With PET-OMat-S (machine-learned potential), we obtain for trigonal Cs$_2$LiAlCl$_6$ (P-3m1) a formation enthalpy of -2.01 eV/atom.
With r²SCAN, we obtain for orthorhombic TiTaRuAl (Pmmm) a cell length a of 3.413 angstrom, a unit cell dimension b of 4.254 angstrom, a unit cell dimension c of 4.258 angstrom, a density ρ of 9.584 g/cm³ and a mean NN distance of 2.727 angstrom.
With HSE06, we obtain for MgZn3Se3Te (Pmm2) a calculated smallest valence-to-conduction band gap at the same k-point of 2.172 eV.
Calculations on orthorhombic TiRh$_5$ (Cmmm) (uniaxial [001] strain of -2%) with PBEsol yield a minimum optical phonon frequency ω$_{min}$ at the Γ point (imaginary modes negative) of 137.6 cm^-1.
Calculations on orthorhombic Nb$_2$PtAl$_3$ (Cmmm) with PET-OMAD-S (machine-learned potential) (remark: without LO-TO splitting) yield a top zone-centre optical mode of 341 cm^-1.
Calculations on hexagonal BeCd$_2$STe$_2$ (P6$_3$mc) (in the BeZn$_2$STe$_2$ lattice) with r2SCAN0 yield a calculated smallest valence-to-conduction band gap at the same k-point of 2.369 eV.
With r²SCAN, we obtain for rhombohedral PbMgC$_2$O$_6$ (R-3) a minimum optical phonon frequency ω$_{min}$ at the Γ point (imaginary modes negative) of 82.81 cm^-1.
With PET-OMat-S+D3(BJ) (machine-learned potential), we obtain for monoclinic GaAl$_3$InBAs$_6$ (Cm) a formation enthalpy of -0.16 eV/atom.
With r2SCAN+D3(BJ)-ATM, we obtain for orthorhombic Ag$_2$HgGeSe$_2$Te$_2$ (Fmm2) (uniaxial [100] strain of +1.5%) an average volume per atom of 29.1 Å³/atom.
Calculations on CsRbAu2Te2Se4 (C2) with LDA (remark: doubtful: it includes the strain energy of another functional's geometry) yield a mixing energy relative to CsAuTeSe$_2$ and RbAuTeSe$_2$ in the C2/c structure of 2.648 meV per atom.
With PBEsol, we obtain for rhombohedral LiHF$_2$ (R-3m) (remark: doubtful: two programs disagree under PBEsol; without LO-TO splitting) a top zone-centre optical mode of 1703 cm^-1.
Calculations on monoclinic Mn$_2$Fe (C2/c) with vdW-DF-cx yield a calculated electronic band gap of 0.00 eV.
Calculations on rhombohedral ordered GaP$_{0.6}$Sb$_{0.4}$ (R3m) with HISS yield an average volume per atom of 23.2 Å³/atom.
With r²SCAN, we obtain for monoclinic Ag$_2$ZnSiS$_3$Se (Cm) (in the Ag$_2$CdSiS$_3$Se lattice) (remark: without LO-TO splitting) a top zone-centre optical mode of 454 cm^-1.
With r²SCAN, we obtain for tetragonal HfZrRh$_2$As$_2$ (P-4m2) (remark: without LO-TO splitting) a top zone-centre optical mode of 235 cm^-1.
Calculations on rhombohedral NaGaO$_2$ (R-3m) with HSE06 yield a calculated smallest valence-to-conduction band gap at the same k-point of 5.222 eV.